First-principles data

| Formula | Case | Functional | Result |
|---|---|---|---|
| wurtzite-derived magnesium germanium nitride (100) surface | d<sub>slab</sub> = 13.9 Å | PBE | E<sub>vac</sub> − E<sub>CBM</sub> 3.51 eV |
| boron arsenide | neutral V<sub>B</sub> in a sheet, 32-atom supercell | r2SCAN | thickness d from the bottommost to the topmost atom 0.000 angstrom; average displacement of first-nearest-neighbor atoms away from the defect site -0.096 angstrom; maximum host-atom displacement 0.096 angstrom |